Computed values

compound	case	method	Z*(La), mean [e]	Z*(Hf), mean [e]	Z*(Zr), mean [e]	Z*(Al), mean [e]	Z*(O), mean [e]
lanthanum and aluminum co-doped monoclinic Hf0.5Zr0.5O2 (P21/c) on 3.12% and 3.12% of cation sites respectively, with 1.56% of O sites vacant for charge compensation	stress-free, one quasi-random Hf15Zr15LaAlO63 cell	r2SCAN+rVV10	4.32	5.15	5.22	3.50	-2.59